DFT results

| crystal | space group | system | method | remark | equilibrium activation energy of diffusion by Ir vacancies, from its most stable site (Ir-rich) [eV] | equilibrium activation energy of diffusion by Ir vacancies, from its most stable site (O-rich) [eV] |
|---|---|---|---|---|---|---|
| IrO2 | P42/mnm | Au dissolved, chemical potentials bounded by the elemental phases or spontaneous vacancy formation, competing compounds not considered | PBEsol on r2SCAN geometries | the same calculation in r2SCAN missed its lab check; this route is in doubt | 7.28 | 4.63 |